First-principles data

## melt-quenched amorphous InGaZnO4 (quench rate 270 K/ps), O atom (of a hydroxyl; neighbours Zn at 2.06 Å (which has 4 O), In at 2.11 Å (5 O), Zn at 2.26 Å (5 O); H at 0.978 Å; 0.98 Å from the defect) at interstitial H (charge +1; as a hydroxyl; nearest metals Zn at 2.2 Å, Ga at 2.4 Å, Zn at 2.6 Å, Zn at 2.7 Å and In at 2.7 Å), 1 eV broadening, energy scale calibrated to ZnO's measured peak
LAK with a full core hole on r2SCAN geometries results
remark: such values missed their lab check; a learned potential made the glass
O K-edge XANES onset energy at σ = 0.25 Mb: 533.08 eV
spectral centroid E_c of the oxygen K-edge absorption in the range 528 to 548 eV: 539.37 eV
1st peak energy in O K-XANES (of 2 peaks): 537.7 eV
energy of the 2nd of 2 maxima in the oxygen K-edge X-ray absorption spectrum: 542.1 eV

## amorphous 1:2:1 indium-gallium-zinc oxide, O atom (neighbours Ga at 1.85 Å (which has 4 O), Zn at 1.91 Å (4 O), In at 2.18 Å (6 O)), defect-free, quenched sample 8, 1 eV broadening, energy scale calibrated to ZnO's measured peak
r2SCAN with a full core hole results
remark: such values missed their lab check; a learned potential made the glass
O K-edge XANES onset energy at σ = 0.25 Mb: 532.05 eV
spectral centroid E_c of the oxygen K-edge absorption in the range 528 to 548 eV: 538.17 eV
1st peak energy in O K-XANES (of 3 peaks): 534.5 eV
energy of the 2nd of 3 maxima in the oxygen K-edge X-ray absorption spectrum: 537.5 eV
O K-edge absorption peak energy (3rd of 3 peaks): 540.9 eV

## amorphous In-Ga-O with In:Ga = 1:2, O atom (neighbours Ga at 1.91 Å (which has 4 O), Ga at 1.91 Å (5 O), In at 2.12 Å (6 O), In at 2.58 Å (6 O)), defect-free, quenched sample 4, 1 eV broadening, energy scale calibrated to ZnO's measured peak
LAK with a full core hole on r2SCAN geometries results
remark: such values missed their lab check; a learned potential made the glass
O K-edge XANES onset energy at σ = 0.25 Mb: 532.54 eV
spectral centroid E_c of the oxygen K-edge absorption in the range 528 to 548 eV: 538.58 eV
1st peak energy in O K-XANES (of 3 peaks): 534.5 eV
energy of the 2nd of 3 maxima in the oxygen K-edge X-ray absorption spectrum: 537.2 eV
O K-edge absorption peak energy (3rd of 3 peaks): 539.5 eV

## amorphous In-Ga-O with In:Ga = 2:1, hydroxyl's O at interstitial H (charge +1)
r2SCAN with a full core hole results
remark: such values missed their lab check; a learned potential made the glass; some sites include a lasting rearrangement of the glass
arithmetic mean of the oxygen K-edge onsets of 33 sites (defined at 0.25 Mb, 1 eV spectral broadening, energy axis calibrated with the measured ZnO peak): 533.42 eV
O K-edge XANES onset energy (minimum across 33 sites, 0.25 Mb cross-section criterion, 1 eV broadening, energy scale aligned with the measured ZnO peak): 532.59 eV
O K-edge onset (σ = 0.25 Mb, 1 eV broadening, calibrated to expt. ZnO peak, max. of 33 sites): 534.40 eV
site-to-site variation in the oxygen K-edge onset (1σ, 33 sites): 0.43 eV
7-site average of the K-shell photoabsorption threshold E_th of O in 2-fold In coordination (0.25 Mb crossing, 1 eV smearing, calibrated to the experimental ZnO peak position): 532.92 eV
mean E_onset at the O K edge (4 sites bonded to 2 In + 1 Ga, threshold 0.25 Mb, broadening 1 eV, calibrated to expt. ZnO peak): 533.48 eV

## Ga2O3 in the amorphous phase, O atom (of a hydroxyl; neighbours Ga at 1.90 Å (which has 5 O), Ga at 2.10 Å (6 O); H at 0.973 Å; 0.97 Å from the defect) at interstitial H (charge +1; as a hydroxyl; nearest metals Ga at 2.3 Å, Ga at 2.6 Å, Ga at 2.7 Å, Ga at 2.7 Å and Ga at 2.9 Å), 1 eV broadening, energy scale calibrated to ZnO's measured peak
LAK with a full core hole on r2SCAN geometries results
remark: such values missed their lab check; a learned potential made the glass
O K-edge XANES onset energy at σ = 0.25 Mb: 534.16 eV
spectral centroid E_c of the oxygen K-edge absorption in the range 528 to 548 eV: 539.35 eV
1st peak energy in O K-XANES (of 2 peaks): 536.0 eV
energy of the 2nd of 2 maxima in the oxygen K-edge X-ray absorption spectrum: 541.0 eV

## amorphous In-Ga-Zn oxide (In:Ga:Zn = 2:1:3), O atom (neighbours Ga at 1.93 Å (which has 4 O), Zn at 1.97 Å (4 O), Ga at 2.01 Å (5 O), Zn at 2.19 Å (5 O)), defect-free, quenched sample 2, 1 eV broadening, energy scale calibrated to ZnO's measured peak
r2SCAN with half a core hole results
remark: such values missed their lab check; a learned potential made the glass
O K-edge XANES onset energy at σ = 0.25 Mb: 532.85 eV
spectral centroid E_c of the oxygen K-edge absorption in the range 528 to 548 eV: 538.87 eV
1st peak energy in O K-XANES (of 2 peaks): 535.0 eV
energy of the 2nd of 2 maxima in the oxygen K-edge X-ray absorption spectrum: 539.3 eV

## amorphous Ga-Zn-O with Ga:Zn = 2:1, O atom (of a hydroxyl; neighbours Ga at 1.94 Å (which has 5 O), Ga at 2.01 Å (5 O); H at 0.983 Å; 0.98 Å from the defect) at interstitial H (charge +1; as a hydroxyl; nearest metals Ga at 2.4 Å, Ga at 2.5 Å, Zn at 2.8 Å, Zn at 2.9 Å and Zn at 3.3 Å), 1 eV broadening, energy scale calibrated to ZnO's measured peak
r2SCAN with a full core hole results
remark: such values missed their lab check; a learned potential made the glass; includes a lasting rearrangement of the glass
O K-edge XANES onset energy at σ = 0.25 Mb: 533.96 eV
spectral centroid E_c of the oxygen K-edge absorption in the range 528 to 548 eV: 539.44 eV
O K-edge NEXAFS peak energy (sole peak): 537.7 eV

## amorphous In-Ga-Zn oxide (In:Ga:Zn = 10:1:1), O atom (neighbours In at 2.09 Å (which has 5 O), In at 2.22 Å (6 O), In at 2.24 Å (6 O), In at 2.25 Å (6 O)), defect-free, quenched sample 5, 1 eV broadening, energy scale calibrated to ZnO's measured peak
LAK with a full core hole on r2SCAN geometries results
remark: such values missed their lab check; a learned potential made the glass
O K-edge XANES onset energy at σ = 0.25 Mb: 531.67 eV
spectral centroid E_c of the oxygen K-edge absorption in the range 528 to 548 eV: 538.13 eV
1st peak energy in O K-XANES (of 2 peaks): 533.6 eV
energy of the 2nd of 2 maxima in the oxygen K-edge X-ray absorption spectrum: 538.6 eV